DFT results

| crystal | symmetry | method | electron effective mass [electron masses] |
|---|---|---|---|
| tetragonal K2TlVSe4 | I-42m, no. 121 | r²SCAN | 1.28 |